crystal & system & theory & remark & result \\
\hline
(101) surface of α-cristobalite SiO$_{2}$ with 4.9 chlorine atoms per square nanometer & etch step (*O)3SiCl + HF(g) + H2O(g) → (*O)3SiF + HCl(g) + H2O(g) (HF replacing Cl, with H2O as the proton's relay), 1.63 nm² cell & r2SCAN+rVV10 & - & length of the new Si-F bond in the product 1.57 Å \\
Si(100)-(2×1) slab fully H-capped at the dimers, one H per dimer atom & etch step (*Si)2(*SiH)SiH + F2(g) → (*Si)2(*SiH)SiF + HF(g) (F2 replacing H), 1.18 nm² cell & r2SCAN+rVV10 & - & length of the new Si-F bond in the product 1.61 Å \\
amorphous Si3N4 with 4.3 NH2 and 4.3 NH per nm² & etch step (*N)3Si(NH2) + HF(g) → (*N)3SiF + NH3(g) (HF replacing NH2, with a neighbouring group of the surface as the proton's relay), at the Si that starts bonded to N at 1.72, N at 1.75, N at 1.77 and N at 1.77 Å, whose 1.72 Å bond breaks, 1.16 nm² cell & r2SCAN+rVV10 & its edge-sharing tetrahedra may be unusually reactive; one patch of a glass that a learned potential made; one site of one small amorphous model; the surface is metastable, as it has a lower form & length of the new Si-F bond in the product 1.61 Å; length of the new N-H bond in the product 1.01 Å \\